{"compound": "amorphous In2O3 (a-In2O3)", "system": "O atom (bonded to 3 In; 2.69 Å from the defect) at interstitial H (charge -1; as a hydroxyl; nearest metals In at 2.6 Å, In at 2.7 Å, In at 2.8 Å, In at 3.5 Å and In at 3.6 Å)", "method": "HSE06 on r²SCAN geometries", "remark": "such values missed their lab check; a learned potential made the glass; the structure isn't a minimum in HSE06; it may ionize in a larger cell; metals trap two of the electrons, and in HSE06 such forms are almost never as stable as charge +1; includes a lasting rearrangement of the glass", "¹⁷O quadrupolar coupling constant C_Q [MHz]": 5.76}
{"compound": "zinc-blende InP", "space_group": "F-43m", "system": "Ta migration by the interstitial mechanism, path: the lowest for long-range travel, charge +4", "method": "HSE06", "remark": "the same calculation in r2SCAN missed its lab check", "lowest eigenvalue of the saddle-point elastic dipole tensor relative to the orientation-averaged ground state (positive for lattice expansion) [eV]": 0.4, "middle eigenvalue of ΔP = P_saddle − ⟨P_ground state⟩, with ⟨ ⟩ the average over orientations (positive for lattice expansion) [eV]": 2.8, "largest eigenvalue of ΔPij = Pij(saddle) − ⟨Pij(ground state)⟩ averaged over orientations (positive for lattice expansion) [eV]": 2.8}
{"compound": "the reaction Ti(CH3)Cl3* → TiCl3* + CH3* on Al-terminated Al3Ti(110) precovered with 10.7 C per nm²", "system": "1.4 nm² cell", "method": "rev-vdW-DF2", "remark": "the layer has a lower arrangement that the search missed; the surface itself rearranges; counts from the reactant's rearranged layer; the top may be too high, as its layer is in a higher form than the reactant's; may include a further rebuilding of the surface", "Ti–C distance in the transition state, breaking bond [Å]": 3.43, "magnitude of the TS imaginary frequency with the slab atoms held fixed [cm⁻¹]": 99, "ZPE correction to Ea,fwd [eV]": -0.03}
{"compound": "V2N", "space_group": "P-31m, no. 162", "system": "vanadium-site calcium (Ca(V)), chemical potentials bounded by the elemental phases or spontaneous vacancy formation, competing compounds not considered", "method": "optB86b-vdW on r²SCAN geometries", "remark": "not checked against measurements", "dissolution energy of Ca from bulk Ca (V-rich) [eV]": 2.91, "dissolution energy of Ca from bulk Ca (N-rich) [eV]": 1.26}
{"compound": "O vacancy near the interface of HfO2/SiO2 on Si(001) (model 2)", "system": "located 4.6 Å into the amorphous HfO2 film from interface 3, the second SiO2/HfO2 interface, bonded to 3 Hf atoms", "method": "HSE06", "remark": "one site in one model; not converged with the cell's size; a lower structure may be missing; this method missed its lab check", "spacing of the (q/q−1) and (q+1/q) charge transition levels, U_eff = ε(q/q−1) − ε(q+1/q), at q = +1 [eV]": -0.23}
{"compound": "non-crystalline As2Se3", "system": "one CH4 molecule, solute at rest in its lowest-energy site in one amorphous cell, centred 2.57 Å from the nearest atom of the solute-free host, minimum solute–host separation r(H–Se) = 2.80 Å", "method": "r²SCAN+rVV10", "remark": "a learned potential made the glass", "total Bader charge of the molecule [e]": -0.04, "maximum bond length in the molecule [Å]": 1.095, "largest single-atom displacement of the glass network [Å]": 1.02, "strain energy of the glass network [eV]": 0.20}
{"compound": "amorphous In-Ga-Zn-O (In:Ga:Zn = 3:1:2)", "system": "In atom (neighbours O at 2.11, 2.12, 2.14 and 2.19 Å; H at 1.82 Å; nearest metal Zn at 2.95 Å; 1.82 Å from the defect) at interstitial H (charge -1; as H on metal; nearest metals In at 1.8 Å, Zn at 2.0 Å, Ga at 2.7 Å, In at 2.8 Å and Zn at 2.9 Å)", "method": "r2SCAN", "remark": "not checked against measurements; a learned potential made the glass; usually not the lowest form at this charge; includes a lasting rearrangement of the glass; without the cell's charged background, about 0.2 eV higher per unit of positive charge; with the core hole its sign may differ", "initial-state In 1s core-level shift (CLS) from the mean In binding energy in the defect-free film [eV]": 0.04, "initial-state In 1s core-level binding energy shift relative to the same atom in the defect-free structure [eV]": -0.11}
{"compound": "amorphous In-Ga-Zn-O (In:Ga:Zn = 3:1:1)", "system": "O atom (neighbours Zn at 1.89 Å (which has 4 O), In at 2.09 Å (5 O), In at 2.12 Å (5 O); 2.6 Å from the defect) at interstitial H (charge -1; as H on metal; nearest metals In at 1.9 Å, In at 2.0 Å, Zn at 2.7 Å, Ga at 2.9 Å and In at 3.4 Å)", "method": "LAK on r²SCAN geometries", "remark": "such values missed their lab check; a learned potential made the glass; usually not the lowest form at this charge", "¹⁷O quadrupolar coupling constant C_Q [MHz]": 3.31, "EFG tensor asymmetry": 0.88}
{"compound": "H/Si(110) at a coverage of one H on every top-layer Si atom", "system": "etch step (*Si)(*SiH)Si(OH)2 + H2O(g) + H2O(g) → (*Si)Si(OH)3 + *SiH2 + H2O(g) (H2O breaking the Si-Si chain bond, with a second H2O as the proton's relay; once the site has reacted with 1 H2O), 1.25 nm² slab model", "method": "r²SCAN+rVV10", "remark": "its k-points omit Γ, so the gap may be too wide", "E_HOMO (slab, before reaction, vs. vacuum) [eV]": -5.18, "E_LUMO − E_vac of the slab before reaction [eV]": -3.14, "E_HOMO − E_vac of the slab (after the step, any gaseous product desorbed) [eV]": -5.00}
{"compound": "substitutional N on an O site near the amorphous Al2O3/amorphous InGa3Zn2O8 interface", "system": "layer: amorphous InGa3Zn2O8, distance from interface 1: 0.2 Å, bonded atoms: 1 Al + 1 Ga + 1 Zn", "method": "HISS", "remark": "one site in one model; the glass itself may hold the carrier; includes a wider rearrangement of the stack; not converged with the cell's size; the same calculation in HSE06 missed its lab check", "+2/0 trap level above the valence band edge of amorphous InGa3Zn2O8 [eV]": 2.84}
{"compound": "antimony adatom on a single layer of GaSe in vacuum, with no substrate", "method": "r²SCAN+rVV10", "equilibrium charge state at midgap [e]": 0.00}
{"compound": "ζ-Nb2O5", "system": "niobium-site lanthanum (La(Nb))", "method": "DD-RSH-CAM", "r_min(La–O), charge state q = +2 [Å]": 2.29, "Δr(La) from the lattice site, q = +2 [Å]": 0.37, "r_min(La–O), charge state q = +1 [Å]": 2.25, "Δr(La) from the lattice site, q = +1 [Å]": 0.31, "r_min(La–O), charge state q = 0 [Å]": 2.26, "Δr(La) from the lattice site, q = 0 [Å]": 0.39}